Simulation summary

formula; space group; system; functional; energy relative to the unstrained cell [meV/atom]; uniaxial stress, positive in tension [GPa]
CoNi3Si8; Pmmm; +1.2% strain applied along the [001] axis; DFT-PBEsol; 1.156; 2.322